[rev-vdW-DF2] RuCl2(CO)3 adsorbed on Ru(0001) already carrying 3.9 C2H5 adsorbates per square nanometre, simulation cell of 1.02 nm² in the surface plane: minimum Ru-Ru bond length between adsorbate and surface = 2.64 Å, minimum adsorbate–surface C–Ru distance = 2.02 Å, minimum adsorbate–surface Cl–Ru distance = 2.45 Å, maximum Ru–C bond distance in the adsorbate = 2.09 Å, maximum C–O bond distance in the adsorbate = 1.20 Å, maximum Ru–Cl bond distance in the adsorbate = 2.70 Å